Calculations on a C atom (bonded to O and Co; one of 2 alike) of intact adsorbed CoCp(CO)2 on clean α-Al2O3(0001) (areal coverage of 0.73 per square nanometer) with r²SCAN on r²SCAN+rVV10 geometries (remark: less sure, as electrons probably drifted into a level that the hole pulls down) yield a Bader charge of C (with the core hole, counting its charge) of 0.35 e and an adsorbate's gain of Bader electrons with the core hole (which overstates the charge transfer) of 0.14.
With r²SCAN with semicore states, we obtain for a Zn atom (bonded to 4 O at 1.91 to 2.03 Å) in amorphous InGaZnO4 (defect-free, quenched sample 4) (remark: such values missed their lab check; a learned potential made the glass) a quadrupole coupling C_Q of ⁶⁷Zn of 17.0 MHz.
Calculations on the gas-phase dissociative ionization e⁻ + HfPhCl3 → HfPhCl2⁺ (rearranged) + Cl + 2 e⁻ with r²SCAN-D4//ωB97X-D3(BJ) (remark: not checked against measurements) yield a thermochemical threshold energy at 0 K of 11.99 eV.
Calculations on Ge-doped tetragonal Hf0.5Zr0.5O2 (P42/nmc) with 6.25% of the cation sites substituted (epitaxial constraint: polar phase (111), biaxial strain -1%, orientation of lowest energy for this phase, 1 SQS, Hf15Zr15Ge2O64) with DFT-r2SCAN (remark: the same calculation in r2SCAN+rVV10 missed its lab check; the tetragonal cell is distorted, and is tetragonal only on average) yield an energy relative to the polar Pca21 film of -11.3 meV per formula unit.
With r²SCAN+rVV10, we obtain for the band of the antisymmetric N-H stretch of NH2 bonded to Hf (one mode per cell) at the reacting site after the step O-HfCl3* + NH3 → O-HfCl2(NH2)* + HCl (earlier: HfCl4 binds at O-H and loses Cl as HCl) on α-cristobalite SiO2(101) with 4.9 single silanols per nm² (1.6 nm² cell) (remark: the product may have lower forms) a mean length of the stretching bonds of 1.015 Å and a Cartesian force constant between the bond's two atoms (along the bond) of 41.2 eV/Å².
Calculations on the Al + Au system (two neutral atoms in free space) (lowest-lying state found, measured from the free-atom dissociation limit) with scalar-relativistic PBE0 (remark: not checked against measurements) yield an interaction energy (0.25 Å apart) of 9630.2 eV, an interaction energy (0.3 Å apart) of 6169.7 eV, an interaction energy (0.35 Å apart) of 4154.6 eV, an interaction energy (0.4 Å apart) of 2899.8 eV, an interaction energy (0.45 Å apart) of 2068.3 eV and an interaction energy (0.5 Å apart) of 1500.2 eV.
Calculations on CCOH* → CCO* + H* on Ru(10-15) with optB88-vdW//rev-vdW-DF2 (remark: the same calculation in rev-vdW-DF2 missed its lab check) yield an activation barrier from the adsorbed reactant of 1.12 eV.
With LAK with a full core hole on r²SCAN geometries, we obtain for an O atom (neighbours In at 2.02 Å (which has 5 O), In at 2.04 Å (5 O), In at 2.15 Å (4 O); 3.19 Å from the defect) at an O vacancy (charge 0; the missing O was bonded to 2 In and 1 Ga; nearest metals In at 1.7 Å, In at 1.8 Å, Ga at 2.2 Å, In at 3.6 Å and Zn at 3.8 Å) in amorphous In-Ga-Zn oxide (In:Ga:Zn = 10:1:1) (remark: such values missed their lab check; a learned potential made the glass; it may ionize in a larger cell) a shift of the onset of the O K-edge absorption (relative to the same atom without the defect) of -0.58 eV and a shift of the centroid of the O K-edge absorption (relative to the same atom without the defect) of 0.02 eV.
Calculations on bilayer SnS2 stacked AbC AcB with one layer rotated in plane by 180° (registry given bottom first, anions in caps, applied Ez = D/ε0 with z pointing up, frozen ions) with rev-vdW-DF2 (remark: not checked against measurements) yield a theoretical band gap at -2 V/nm of 1.230 eV, a theoretical band gap at -1 V/nm of 1.300 eV, a theoretical band gap at -0.4 V/nm of 1.332 eV, a theoretical band gap at 0 V/nm of 1.346 eV, a theoretical band gap at 0.4 V/nm of 1.350 eV and a theoretical band gap at 1 V/nm of 1.340 eV.
With DFT-r2SCAN, we obtain for O-site N in amorphous In-Ga mixed oxide ([In]:[Ga] = 1:1) (at an O site originally bonded to Ga at 1.82 Å, In at 2.03 Å, Ga at 2.11 Å) (remark: a learned potential made the glass; not checked against measurements, and a related check on crystals missed; a single hole may be bound too weakly; one site in one model; includes a lasting rearrangement of the glass) a transition level below conduction band (+1/0) of 0.47 eV, a transition level below conduction band (0/-1) of 0.68 eV, a transition level above valence band (+1/0) of 1.27 eV and a transition level above valence band (0/-1) of 1.06 eV.
Calculations on O substituting for Si in an off-center position in TiSi [Pnma] with RPBE + defect scattering theory (remark: not checked against measurements; only the initial slope, as a whole at.% may add far less) yield a residual resistivity in the dilute limit (averaged over directions) of 34.3 μΩ cm per at.%.
With DFT-r2SCAN, we obtain for Zr on Ta's site in Ta3N5 [Cmcm] (on the 4c site with 6 N neighbours at a mean 2.08 Å) a Bader charge of the Zr atom (defect charge +3) of 2.37 e and a Bader charge of the Zr atom (defect charge -1) of 2.45 e.
With optB88-vdW//rev-vdW-DF2, we obtain for cyclo[CH(SiH)CHCHCHCH]* + * → cyclo[CH(Si)CHCHCHCH]* + H* on CoSi2(110) (Co/Si-terminated) (remark: the same calculation in rev-vdW-DF2 missed its lab check; the saddle has no imaginary mode on a rigid slab) an activation barrier from the adsorbed reactant of 0.51 eV.
Calculations on a free-standing ZrO2 slab (parent phase: tetragonal P42/nmc, orientation: (101), cation layers: 8) (reference cell for hkl: 3.6 × 3.6 × 5.2 Å, adsorbate loading per face: 4 H2O per 45 Å²) with one-shot HSE06 on r²SCAN+rVV10 orbitals and geometries (remark: not checked against measurements; sensitive to the arrangement of H; the k-mesh can miss a band edge) yield an ionisation energy (mean of both faces) of 6.62 eV, an electron affinity (mean of both faces) of 0.94 eV and a theoretical band gap (counting any surface states) of 5.7 eV.
With harmonic transition-state theory on r²SCAN+rVV10//rev-vdW-DF2, we obtain for the reaction Mo(NH2)F2* + H* → Mo(NH2)F* + HF* on Mo/N-terminated β-Mo2N(001) (remark: the same calculation in rev-vdW-DF2 missed its lab check on barriers) a log10 of the forward rate constant in s⁻¹ (200 °C, per site at unit coverages) of -4.9, a log10 of the forward rate constant in s⁻¹ (300 °C, per site at unit coverages) of -1.7, a log10 of the forward rate constant in s⁻¹ (400 °C, per site at unit coverages) of 0.5 and a log10 of the backward rate constant in s⁻¹ (300 °C, per site at unit coverages) of 12.5.
Calculations on a top Hf atom (originally bonded to 6 F) carrying 3 hfac (the surface has 3 F fewer) on amorphous HfOF2 model (1.39 nm² slab cell) with r²SCAN+rVV10 (remark: a state may be metastable; crowded by its periodic images; one site of one small amorphous model) yield a Bader charge of the Hf atom of 2.90 e, a total Bader charge of the ligands of -2.15 e, an outward displacement of the Hf atom of 0.21 Å, a length of the Hf atom's shortest bond to the surface of 2.06 Å and a number of the Hf atom's remaining bonds to the surface of 4.
Calculations on interstitial O at the Σ7 (321)[-111] symmetric tilt grain boundary in bcc W (GB area per O atom 0.38 nm², pulled perpendicular to the GB at 0 K with Poisson contraction suppressed, GBs spaced 13 Å apart in a 60-site bicrystal of minimum transverse size 5.5 Å, strain referred to the length L0 of the pure bicrystal) with DFT-r2SCAN (remark: not fully relaxed) yield a radius of the largest void, to the nearest nucleus (at 12% strain) of 2.7 Å and a largest lateral slip between neighbouring atoms (at 12% strain) of 1.1 Å.
With r²SCAN-D4/SMD//B3LYP-D4, we obtain for aqueous Si–N cleavage of the Si(NHSiH3)2(OH)-NHSiH3 cluster model of SiN_x with water as the reactant and NH3 as the promoter (3 additional explicit water molecules, 1 M etchant, associative mechanism) (remark: this method missed its lab check; in ωB97M-V/SMD it lies below a neighboring minimum, so is no barrier from that side) a Gibbs energy of the fourth transition state relative to the separated reactants (Si-N breaks, 25 °C) of 30.7 kJ/mol.
With DFT-r2SCAN, we obtain for an O atom (bonded to 1 In, 1 Ga and 1 Zn; 1.57 Å from the defect) at interstitial H (charge -1; as a hydroxyl; nearest metals Zn at 2.3 Å, Ga at 2.5 Å, Ga at 2.5 Å, Zn at 2.6 Å and Zn at 2.8 Å) in non-crystalline In–Ga–Zn oxide with [In]:[Ga]:[Zn] = 2:1:2 (remark: such values missed their lab check; a learned potential made the glass; metals trap two of the electrons, and in HSE06 such forms are almost never as stable as charge +1) a quadrupole coupling C_Q of ¹⁷O of -3.49 MHz and a field-gradient asymmetry η of 0.69.
With scalar-relativistic r²SCAN, we obtain for the Se + I system (two neutral atoms in free space) (for the lowest-energy unrestricted determinant found) an expectation value of S² (0.7 Å apart) of 3.76, an expectation value of S² (0.8 Å apart) of 0.76, an expectation value of S² (0.9 Å apart) of 0.76, an expectation value of S² (1 Å apart) of 0.76, an expectation value of S² (1.1 Å apart) of 0.76 and an expectation value of S² (1.2 Å apart) of 0.76.
Calculations on Al on the Hf sublattice paired with a missing O atom at the 180° ferroelectric domain wall on (010) in polar orthorhombic (Pca2₁) HfO2 (with the tetragonal pattern reversed and the polar layers in register, which is locally Pbca, charge +1, defect at (0, 0, 0) and (0.25, -0.25, 0.25) of the non-polar parent's cell, 3-fold O site, one defect per 53 Å² of wall, wall moving with oxygen staying in its cation tetrahedron) with PBEsol on r²SCAN+rVV10 geometries (remark: not checked against measurements) yield a barrier for the same area of wall without the defect of 1.937 eV.
Calculations on the BN monolayer supported on a polar α-In2Se3-like Al2Se3 monolayer (√7×√7 on √3×√3 cells, rotated by 11°, the polar layer strained to fit, as the polar layer's dipole switches from away from BN to toward it) with rev-vdW-DF2 with spin-orbit coupling (remark: not checked against measurements) yield a change in the valence band offset (BN's edge minus the polar layer's) of -1.674 eV and a change in the mean electrostatic potential at BN's atoms relative to the polar layer's of 1.659 V.
With r²SCAN+rVV10 on r²SCAN geometries, we obtain for Cu_i in amorphous TiO2 (EF − E_VBM = Eg/2) (remark: not checked against measurements; a learned potential made the glass) a most stable charge state of 2 e.
With ωB97M-V//r²SCAN+rVV10, we obtain for the reaction Mg* + 2 F* + Hhfac(g) → Mg vacancy + MgF(hfac)(g) + HF(g) at a top Mg atom (originally bonded to 5 F) on MgF2(110) (1.58 nm² cell) (remark: r2SCAN+rVV10 missed its lab check on which materials etch) an overall reaction energy per atom removed of 5.05 eV.
Calculations on the gas-phase reaction SnCl2(NHMe2) → SnCl2 + HNMe2 with a collision-limit estimate on PBE0-D3(BJ) (remark: not checked against measurements) yield a log10 of an upper bound on the high-pressure rate constant in s⁻¹ (200 °C) of 6.2, a log10 of an upper bound on the high-pressure rate constant in s⁻¹ (300 °C) of 8.3 and a log10 of an upper bound on the high-pressure rate constant in s⁻¹ (400 °C) of 9.8.
With DFT-HSE06, we obtain for a C dopant on a N site in sinoite (Si2ON2) (remark: the carriers may be the host's own; a charge may not be stable; not checked against measurements) a highest stable charge of 1 e.
Calculations on the etch step (*N)3Si(OH) + H2O(g) → (*N)2Si(OH)2 + *NH (H2O breaking the Si-N back bond, with a neighbouring group of the surface as the proton's relay) on amorphous Si3N4 surface terminated with 4.3 NH2 and 4.3 NH per nm² (at the silicon atom that originally has one 1.65 Å Si-O bond and 1.74, 1.75 and 1.77 Å Si-N bonds, losing the 1.75 Å bond, 1.16 nm² per cell) with r²SCAN+rVV10 (remark: its edge-sharing tetrahedra may be unusually reactive; one patch of a glass that a learned potential made; one site of one small amorphous model; the surface is metastable, as it has a lower form) yield a zero-point correction to the reaction energy (from the separated reactants to the product) of 0.11 eV.
Calculations on oxygen vacancy near the Si2N2O/Si(001) interface (distance to interface 2 = 2.3 Å, in a-Si2N2O, Si coordination number 2) with HISS (remark: one site in one model; shallow levels aren't counted) yield a stable charge across the gap of Si of 0.00 e.
Calculations on HfO2 (Pca2₁) doped with Si at 6.25% of the cation sublattice ((001) epitaxial film, biaxial strain of 0%, alloy modelled by one Hf30Si2O64 SQS, spatially uniform switching by oxygen transit through the metal planes, via Pbcm) with HSE06 on r²SCAN+rVV10 geometries (remark: not checked against measurements) yield a switching barrier of 220.7 meV per formula unit.
With r²SCAN+rVV10, we obtain for the etch step PF3(g) → F (on 2 Mg) + PF2 (on 2 Mg and 1 O) (PF3 breaking its P-F bond) on clean MgO(100) surface (A_cell = 1.41 nm²) (remark: the saddle covers only a later part of the step; the saddle may be that of another motion) a zero-point correction to the transition-state energy (relative to the separated reactants) of 0.02 eV.
With optB88-vdW//r²SCAN+rVV10, we obtain for the reaction O-H* + HfCp2Me2 → O-Hf(C5H5)Me2* + CpH (HfCp2Me2 = bis(cyclopentadienyl)dimethylhafnium) at a full inhibitor layer of aniline (bound by aniline + OH* → C6H6N* + H2O; 4.2 per nm²) on amorphous HfO2 with 6.7 OH/nm² (in-plane cell area 1.19 nm²) (remark: not checked against measurements; from a constrained structure, not a true saddle; one patch of a glass that a learned potential made) a transition-state energy (relative to the separated reactants) of 5.05 eV, an activation barrier (from the adsorbed state) of 5.90 eV and a shift of the transition-state energy by the inhibitor (inhibited less uninhibited surface, each at its best site) of 5.14 eV.
Calculations on a wurtzite-phase Al0.67Sc0.33N (0001) layer between two grounded Ru-terminated RuAl (001) contacts (8 cation planes thick, ordered alloy with zigzag chains of the rarer cation, CsCl-type RuAl strained to fit the film, abrupt single-domain model, planes counted from the interface that the polarization points away from) with r²SCAN+rVV10 (remark: not checked against measurements; the electrode is strained by up to 5.5%) yield a mean cation Bader charge in cation plane 7 of 2.22 e and a mean cation Bader charge in cation plane 8 of 2.12 e.